DFT-PBEsol gives TiCo₄Cu (#216) a ΔEf of -0.1 eV per atom.

DFT-HSE06 predicts that HgSnSeTe (#186) (at 1.5 GPa) has an absorption edge at α = 10 μm⁻¹ of 1.588 eV, a 589 nm reflectivity of 37.37 %, a real part of the complex refractive index at 589 nm of 3.718, an imaginary refractive index (589 nm) of 1.219, a real part of the complex refractive index at 193 nm of 1.391 and an imaginary refractive index (193 nm) of 2.180.

DFT-r2SCAN predicts that ZrTiSi₂ (#25) (at 3 GPa) has a DOS within ~0.4 eV of EF of 0.509 states/eV per atom.

rev-vdW-DF2 gives HfZrSnSe₆ (#148) (R-3 order with 100% unlike pairs) a ΔEf of -1.0 eV per atom.